First-principles data

compound	space group	system	theory	remark	result
rhombohedral ZnIn2S4	R3m	sheet, 2 layers	PBE+D3(BJ)	doubtful	work function 3.85 eV
Cu₂GaAlO₄	P3̄m1, no. 164	Pb dopant on a Ga site, 1/4 substitution	revPBE	doubtful: it includes the strain energy of another functional's geometry	substitution energy 4.94 eV